Simulation summary

* a Si dangling bond (backed by three Si) near the interface of HfO2 on Si(001), 0.6 Å into the Si from interface 1, the upper (001) face of Si against HfO2: HSE06 (remark: one site in one model) net spin moment, q = +1 0.00 μB, shortest interatomic distance from the Si atom to a bonded neighbor, Si, charge state +1 2.3 angstrom, IAO partial charge on Si (charge state +1) 0.21 e
* Ni2In3 (space group P-3m1): LAK (remark: not checked against measurements) spin-summed Fermi surface area 19.9 Å⁻², average Fermi velocity 8.07 ×10⁵ m/s, DOS at EF 0.301 states/(eV atom)
* α-cristobalite SiO2 (101) with silanol number αOH = 4.9 nm⁻² (single silanols), C atom (bonded to H, 2 C and Y; one of 15 alike) of intact adsorbed YCp3, adsorbate coverage of 0.61 per nm²: PBEsol ΔSCF on r2SCAN+rVV10 geometries (remark: its lab check passed, but had no case like this) C 1s BE (vs. E_vac of the adsorbate-free surface, one-point calibration to experiment) 289.20 eV
* Ru interstitial in hydrogenated amorphous silicon nitride (a-SiN:H, 20 at.% H), charge state +1, ground-state site in each structural model, averaged over models: r2SCAN (remark: the glass is a bond-switching model) q_Bader(Ru) 0.19 e, net magnetic moment (spin) 1 μB
* tetragonal (P42/nmc) ZrO2, clamped to the polar phase's (111) plane at +3% biaxial strain, in its own lowest orientation: HSE06 on r2SCAN+rVV10 geometries (remark: not checked against measurements; the tetragonal cell is distorted, and is tetragonal only on average; the atoms moved further after the cell was relaxed, which leaves some stress) calculated band gap 5.49 eV
* single gas-phase pair of neutral In and Hg atoms, lowest-energy state found, with respect to the isolated atoms: scalar-relativistic LDA (remark: not checked against measurements) interaction energy at a separation of 0.9 Å 511.1 eV, interaction energy at a separation of 1 Å 325.9 eV, interaction energy at a separation of 1.1 Å 211.6 eV, interaction energy at a separation of 1.2 Å 139.3 eV, interaction energy at a separation of 1.3 Å 90.87 eV, interaction energy at a separation of 1.4 Å 59.46 eV
* PbSnO3 with the defect pyrochlore structure, fully optimized at 0 GPa: r2SCAN+rVV10 (remark: not checked against measurements; the defect-pyrochlore cell's phonons weren't tested) energy difference ΔE relative to the perovskite structure 353.3 meV per formula unit
* reaction MoCp2* → Mo(Cp)* + (Cp)* on Si-terminated tetragonal MoSi2(112): harmonic transition-state theory on RPBE//rev-vdW-DF2 (remark: the surface itself rearranges; the saddle is mainly another motion than the bond's breaking) base-10 logarithm of the per-site reverse rate constant in s⁻¹ at 300 °C and unit coverages -5.6
* gaseous tmeda, 10 Pa in 100 Pa of N2, tmeda: tetramethylethylenediamine: unimolecular rate theory on ωB97M(2)//PBE0-D3(BJ) (remark: the same calculation in ωB97M-V missed its lab check on main-group rates) log10 of the upper limit to the total single-step unimolecular decomposition rate in s⁻¹ at 100 °C -21.5, log10 of the upper limit to the total single-step unimolecular decomposition rate in s⁻¹ at 200 °C -12.5, log10 of the upper limit to the total single-step unimolecular decomposition rate in s⁻¹ at 300 °C -6.6, log10 of the upper limit to the total single-step unimolecular decomposition rate in s⁻¹ at 400 °C -2.4, T(k_tot,upper = 0.01 s⁻¹) for one-step unimolecular decomposition 415 °C
* gas-phase ion-pair formation e⁻ + (CH2SiCl2)2 → C2H3Cl4Si2⁺ (SMILES Cl[Si]1(Cl)[CH][Si](Cl)(Cl)C1) (rearranged) + H⁻ + e⁻, parent molecule: 1,1,3,3-tetrachloro-1,3-disilacyclobutane: PBE0-D3(BJ)//ωB97X-D3(BJ) (remark: not checked against measurements) thermochemical threshold Eth(0 K) 11.96 eV
* HCl adsorbed on bare bixbyite In2O3(111), coverage 0.56 per nm², intact: r2SCAN+rVV10 (remark: at best metastable, as a reacted form is lower in r2SCAN+rVV10) deformation energy of the substrate 0.01 eV, energy cost of distorting the adsorbate from its free geometry to its adsorbed geometry 0.00 eV, interaction energy (E_int) of the distorted fragments, adsorbate and surface -0.41 eV, change in nonlocal dispersion energy on adsorption -0.15 eV, zero-point energy change upon adsorption (ΔZPE) 0.04 eV, highest harmonic ν̃ of the adsorbate 2906 1/cm
* V_O near the a-ZrO2/a-SiO2 interface, interface 1, depth 2.7 Å into a-ZrO2, 3 zirconium neighbors: HSE06 (remark: one site in one model) net spin moment, q = +2 0.00 μB, shortest Zr-Zr distance across the vacancy in charge state +2 3.49 angstrom